## B2 InRh
SevenNet-0 (machine-learned potential) results
arithmetic mean of the Voigt and Reuss shear moduli: 38.31 GPa
E_Hill: 106.3 GPa
elastic tensor component C11: 185.6 GPa
elastic tensor component C12: 143.8 GPa
elastic tensor component C44: 57.39 GPa
Voigt-Reuss-Hill Poisson ratio ν_VRH: 0.388

## Mo2W (No. 69)
EAM (force field) results
V/N: 15.8 Å³ per atom